crystal, system, method, remark, change in zero-point energy on sublimation [kJ/mol]
"solid Os(C7H8)(C6H8) (C7H8 has SMILES Cc1ccccc1, C6H8 has SMILES C1=CCCC=C1)", "molecular crystal, space group P-1, 2 formula units per primitive cell, hypothetical packing copied from the Ru analogue", rev-vdW-DF2, this method missed its lab check on differences between like compounds, -4.0
solid C22H49N3Si3 (SMILES C[Si](C)(C)N(C(=NC1CCCCC1)N([Si](C)(C)C)[Si](C)(C)C)C1CCCCC1), "crystalline molecular solid, P-1 symmetry, primitive-cell Z = 2", rev-vdW-DF2, this method missed its lab check on differences between like compounds, -1.2
solid Zr(C9H19O4Si2)2(OSiMe3)2 (C9H19O4Si2 has SMILES C[Si](C)(C)OC(=O)C=C([O-])O[Si](C)(C)C), "crystalline molecular solid, C2/c symmetry, primitive-cell Z = 2", rev-vdW-DF2, "this method missed its lab check on differences between like compounds; the volume may be wrong, to judge by measurements", -7.5
sublimation 1/2 Mg2(dmamp)2(acac)2(s) → MgC11H21NO3(g), "molecular solid crystallizing in P-1, primitive cell containing 1 formula unit", rev-vdW-DF2, this method missed its lab check on differences between like compounds, -5.8